HfTiZrSn (P4mm, tetragonal) by PET-OMat-S (machine-learned potential) (remark: doubtful: the cell is unstable against strain in DFT) => elastic stiffness coefficient c11 102.9 GPa, elastic stiffness coefficient c12 107.9 GPa, elastic stiffness coefficient c13 83.35 GPa, elastic stiffness coefficient c33 133.9 GPa, elastic stiffness coefficient c44 58.41 GPa